First-principles data

When B2PSb (C2/m) is calculated with r²SCAN, the frequency of the lowest Γ-point optical mode (negative values denote imaginary frequencies) is -197.3 cm-1. We ran r²SCAN on CsMg4PAs2 (P4/mmm) (-2% biaxial strain in the (100) plane) and found that its c is 10.51 Å, its ρ_calc is 3.348 g/cm³, its ⟨dNN⟩ is 2.755 Å, its minimum first-shell coordination distance d_min of P is 2.715 Å, its d_max from P to its first coordination shell is 2.744 Å and its εzz (z normal to the (100) plane) is 0.641 %. We ran GGA-PBEsol on ScSnO2 (R-3m, No. 166) (lattice fixed to that of InSnO2) and found that its electronic density of states near the Fermi level (within about 0.2 eV) is 0.115 states/eV per atom, its polarization-averaged intraband plasma energy is 5.380 eV, its in-plane Drude plasma frequency is 6.529 eV, its free-carrier plasma energy in the c direction is 1.253 eV, its direction-averaged ρλ is 20.54 10⁻¹⁶ Ω m² and its basal-plane ρλ is 13.95 10⁻¹⁶ Ω m². When In4BiSb3 (P-43m) is calculated with MACE-MPA-0 (machine-learned potential), the frequency of the lowest Γ-point optical mode (negative values denote imaginary frequencies) is 37.37 cm-1. We ran r²SCAN on PtNi2Si3 (P4/mmm, No. 123) and found that its ρ_calc is 9.104 g/cm³, its ⟨dNN⟩ is 2.467 Å, its a-axis lattice constant is 2.835 Å, its c is 9.000 Å and its average distance from the Si site to its first coordination shell is 2.632 Å. When K2MgCdBi2 (P-4m2, No. 115) is calculated with PET-OMAD-S (machine-learned potential), the frequency of the lowest Γ-point optical mode (negative values denote imaginary frequencies) is 39.77 cm-1. We ran TM on Ta3RhPt2 (P4/mmm, No. 123) and found that its electronic density of states near the Fermi level (within about 0.2 eV) is 0.629 states/eV per atom. When PdAlSb (F-43m, No. 216) is calculated with optPBE-vdW, the calculated bandgap energy is 0.00 eV. We ran vdW-DF3-opt2 on HfTi2N2 (Immm, No. 71) (under 7.5 GPa) and found that its electronic density of states near the Fermi level (within about 0.2 eV) is 0.398 states/eV per atom. When InGaS2Te (Cc, No. 9) is calculated with r²SCAN, the largest normal-mode wavenumber at the simulation cell's Brillouin-zone center is 366.1 cm-1 and the mixing enthalpy with respect to I41md Ga2S2Te and I41md In2S2Te is 1.345 meV/atom. When Al4P3As (P-4m2, No. 115) is calculated with GFN1-xTB (tight binding), the G_VRH is 35.47 GPa, the Hill Young's modulus EH is 90.94 GPa, the elastic tensor component C11 is 124.9 GPa, the elastic tensor component C12 is 29.96 GPa, the elastic tensor component C13 is 53.96 GPa and the elastic tensor component C33 is 100.3 GPa. We ran HSE12s+SOC on InCu3O2 (R-3m, No. 166) (under 5 GPa) and found that its calculated bandgap energy is 0.00 eV.